DFT results

1. Mg2VO3 (Immm): r2SCAN+U K$_0$ 173 GPa
2. NiCaGe (#62): r2SCAN K$_0$ 82 GPa
3. Ga$_9$Pd$_2$Lu$_3$ (#71): r2SCAN+rVV10 K$_0$ 108 GPa
4. HfCu$_4$Te$_4$ (#215): r2SCAN+rVV10 K$_0$ 65 GPa
5. BaO9Si3Sn (P-6c2): r2SCAN K$_0$ 119 GPa
6. Ag2CuSbSe4 (I-42m): r2SCAN+rVV10 K$_0$ 57 GPa
7. RhNb$_{36}$Si$_{23}$ (#25): r2SCAN K$_0$ 204 GPa
8. Zn$_2$Pd$_3$Mg$_3$ (#71): r2SCAN+rVV10 K$_0$ 106 GPa
9. RhCo$_{15}$Ba$_{16}$O$_{48}$ (#2): r2SCAN+U K$_0$ 94 GPa
10. SnZn$_2$S$_4$ (#121): r2SCAN+rVV10 K$_0$ 45 GPa
11. Ba3O9Ru2Th (C2/c): r2SCAN K$_0$ 127 GPa
12. AlCdAgTe$_3$ (#122): r2SCAN+rVV10 K$_0$ 47 GPa
13. Y$_4$TeS$_2$ (#63): r2SCAN K$_0$ 78 GPa
14. PtGe4 (Ccce): r2SCAN K$_0$ 97 GPa
15. Mg2RhZn3 (R-3m): r2SCAN K$_0$ 101 GPa
16. AlTiAu$_2$ (#225): r2SCAN K$_0$ 156 GPa
17. Pd$_2$Sr$_3$Sb$_3$ (#63): r2SCAN K$_0$ 57 GPa
18. Sr6MgHf(BO3)6 (R-3): r2SCAN K$_0$ 84 GPa
19. BiSc3Te2 (Cmcm): r2SCAN+rVV10 K$_0$ 68 GPa
20. OsY$_2$ (#139): r2SCAN+rVV10 K$_0$ 68 GPa
21. HfCaSb$_2$ (#166): r2SCAN K$_0$ 60 GPa
22. AlGeSe3 (P-31m): r2SCAN K$_0$ 26 GPa
23. RbSc3Se4 (P63/mmc): r2SCAN+rVV10 K$_0$ 62 GPa
24. Mo$_8$ZnCa$_7$O$_{32}$ (#1): r2SCAN K$_0$ 75 GPa